r2SCAN gives a vacant O site with chlorine introduced, located close to where amorphous Al₂O₃ meets the (001) face of bixbyite In₂O₃ (within non-crystalline Al₂O₃, 1.2 Å from interface no. 1) (remark: one site in one model; a lower structure may be missing; not checked against measurements) a binding energy relative to an isolated Cl atom (positive when bound) with the Fermi level at the valence band maximum of bixbyite In₂O₃ of 1.69 eV, an energy gain on capture of a neutral Cl atom from vacuum (Fermi level at the gap centre of In₂O₃ in the bixbyite structure, positive if exothermic) of 2.53 eV and an E_bind(Cl) (isolated-atom reference, exothermic positive, EF = E_CBM of bixbyite In₂O₃) of 3.36 eV.
HISS gives O vacancy with added Cl near the amorphous SiO₂/amorphous InGaZnO₄ interface (model 2) (within non-crystalline SiO₂, 5.7 Å from interface no. 1) (remark: one site in one model; not checked against measurements) a detachment energy of chlorine as a free atom, with the charge state staying at +1 of 4.21 eV, a detachment energy of chlorine as a free atom, with the charge state staying at 0 of 0.76 eV, a binding energy Eb referenced to an isolated Cl atom, positive for a bound state, for the Fermi level at the valence band maximum of amorphous InGaZnO₄ of 0.85 eV, a chlorine binding energy (positive when bound, relative to the free atom) for a midgap Fermi level in amorphous InGaZnO₄ of 2.63 eV and a chlorine binding energy (positive when bound, relative to the free atom) for EF at the bottom of the conduction band of amorphous InGaZnO₄ of 1.51 eV.
HSE06 predicts that an As dangling bond (backed by one As, one Ga and one In) with added Cl near the interface of Al2O3 on As-terminated In0.5Ga0.5As(001) (depth 0.9 Å in the In₀.₅Ga₀.₅As, upper As-terminated (001) face against Al₂O₃, interface 1) (remark: one site in one model; the carrier is trapped on other atoms nearby; the site was built around H, so may be tight; a lower structure may be missing; a nearby site is lower; a lower state of another sort isn't counted; not checked against measurements) has a detachment energy of chlorine as a free atom, with the charge state staying at 0 of 2.65 eV.
HISS predicts that an O vacancy with added Cl near the interface of amorphous HfO2 on amorphous In2O3 (2.4 Å into the amorphous In2O3 from interface 1) (remark: one site in one model; a lower structure may be missing; includes a wider rearrangement of the stack; not checked against measurements) has a detachment energy of chlorine as a free atom, with the charge state staying at +2 of -0.14 eV, a binding energy Eb referenced to an isolated Cl atom, positive for a bound state, for the Fermi level at the valence band maximum of amorphous In₂O₃ of 1.88 eV and a chlorine binding energy (positive when bound, relative to the free atom) for a midgap Fermi level in amorphous In₂O₃ of 0.40 eV.